Calculated properties

Crystal & Space group & Case & Method & Remark & Result \\
\hline
4H-silicon carbide & - & Pt substitutional on Si, at the h site of Si, total magnetic moment 1 μ_B for q = +1 and 2 μ_B for q = 0 & HISS & the spin is unsure; such barriers missed their lab check, and real ones can be far lower & E$_{b}$ (Marcus), hole capture, q = 0 0.79 eV \\
O-site vacancy defect within a 180° ferroelectric domain wall lying in the (100) plane of tetragonal BaTiO$_{3}$ & - & a, b lattice-matched to SrTiO$_{3}$, defect charge +2 e, position (0.5, 0, 0.5) in fractions of the non-polar parent unit cell, 1 defect/65 Å² of domain wall & r2SCAN on r2SCAN+rVV10 geometries & not checked against measurements; uncorrected for its images' field, which can attract the wall & defect–wall interaction energy, with attraction counted as positive 0.002 eV; magnitude of the energy change of the defect from one domain to the other 0.000 eV \\
Si-terminated bare CoSi$_{2}$(111) surface (outermost trilayer Si-Co-Si) & - & surface Si atom (bonded to 3 Co and 3 Si, and to Cl of the adsorbate; level with the adsorbate-free surface's top heavy atom) beside reacted SiH3Cl (split into SiH3 (on Co and Si) and Cl (on Co and Si)), areal coverage of 0.91 per square nanometer & r2SCAN on r2SCAN+rVV10 geometries & other products may be lower & ground-state Bader charge of Si 0.97 e; Q$_{Bader}$ of Si (final state, incl. core-hole charge) -0.01 e \\
layered hexagonal (held flat) Al0.75Sc0.25N with Ga on 25% of the cation sites & - & stress-free, one quasi-random Al24Sc12Ga12N48 cell & HSE06 on r2SCAN+rVV10 geometries & this method missed its lab check & calculated bandgap energy (counting any defect levels) 3.22 eV \\
O2 adsorbed on fluorinated monoclinic ZrO2(-111), with 18.0 F per nm² & - & coverage 0.75 per nm², intact & r2SCAN+rVV10 & not checked against measurements; the surface is metastable, as it has a lower form & E$_{ad}$ (negative values indicate attraction to the surface) -0.19 eV \\
TiHCl$_{3}$_ad → TiCl$_{3}$_ad + H_ad on Al-terminated γ-TiAl (110) & - & - & harmonic transition-state theory on RPBE//rev-vdW-DF2 & may include the slab's own magnetism & log10 of the site-normalized backward rate constant in s⁻¹ at unit coverages, 300 °C 8.0 \\
the gas-phase dissociative ionization e⁻ + MnO → Mn + O⁺ + 2 e⁻ & - & - & CCSD(T)//ωB97X-D3(BJ) & not checked against measurements; some of this molecule's thresholds have a large triples correction & thermochemical onset at 0 K 17.20 eV \\
gas-phase ion-pair formation e⁻ + Si(OMe)2(OiPr) → Si(OMe)2⁺ + OiPr⁻ + e⁻ & - & - & B2GP-PLYP-D3(BJ)//ωB97X-D3(BJ) & not checked against measurements & thermochemical onset at 0 K 9.60 eV \\
gas-phase reaction Mg(acac)2(thf) → Mg(acac)2 + THF & - & acac: acetylacetonato, thf: tetrahydrofuran & ωB97M(2)//PBE0-D3(BJ) & not checked against measurements & BDE_298 57.0 kJ mol⁻¹ \\
clean ($\bar{1}$11) surface of HfO$_{2}$ in the monoclinic phase & - & band of the antisymmetric C-H stretch of CH3 bonded to N (the lower in wavenumber of 2 such; one mode per cell) at the reacting site after the step SiMe3(NMe2) → SiMe3* + NMe2*, in-plane cell area of 1.3 nm² & GGA-PBEsol & not checked against measurements; the product may have lower forms & out-of-plane IR intensity per cell 11 km/mol \\
alpha-quartz silica & - & N substitutional on O, defect charge 0, electron spin 1/2, point symmetry ~C1 & DD-PBE0 on HSE06 geometries & - & integrated spin density summed over all N sites 0.90 electrons; integrated spin density summed over all O sites 0.08 electrons; integrated spin density summed over all Si sites 0.02 electrons \\
wurtzite ZnO with Li on 8.33% of the cation sites and compensating vacancies on 4.17% of the O sites & - & stress-free, one quasi-random Zn44Li4O46 cell & HSE & the same calculation in r2SCAN+rVV10 missed its lab check & high-frequency dielectric constant perpendicular to the c axis 3.56; high-frequency relative permittivity ε$_{∞}$ along c 3.67 \\
rhombohedral indium gallium zinc oxide & #160 & Y substitutional on In, ordered structure, neutral charge state, defect concentration 1×10²⁰ cm⁻³ & r2SCAN + T-matrix and Boltzmann transport & this method missed its lab check; the real, disordered material conducts heat much less well & in-plane (⊥ c) lattice thermal conductivity at room temperature 26.5 W m-1 K-1; c-axis lattice thermal conductivity κ$_{L}$ at room temperature 19.4 W m-1 K-1 \\
the (43-71) twin boundary in WC-type TaN & - & - & r²SCAN & not checked against measurements; a lower structure may exist & work of separation relative to the crystal's relaxed free surfaces 3.86 J m-2 \\
silicon vacancy close to the Si(001)/HfO$_{2}$ interface & - & 4-fold Si-coordinated site in Si, 1.7 Å away from interface 1, where the upper Si(001) face meets HfO$_{2}$ & HSE & one site in one model; the carrier is trapped on other atoms nearby & net spin magnetic moment in charge state -2 0.00 μ_B; closest Si–Si distance across the vacancy at charge -2 2.49 Å \\
layered hexagonal (held flat) ZnO with Mg on 50% of the cation sites & - & clamped to the wurtzite phase's (0001) plane at +1% biaxial strain, one quasi-random Zn24Mg24O48 cell & r2SCAN+rVV10 & the same calculation in HSE06 missed its lab check & calculated bandgap energy (counting any defect levels) 2.69 eV \\